First-principles data

Nb₂TaTe(0 0 1) surface (space group P4/nmm) by r2SCAN+rVV10 → surface energy 0.26 J m-2
chalcopyrite-type ZGP(0 0 1) surface by r²SCAN → surface energy 1.00 J m-2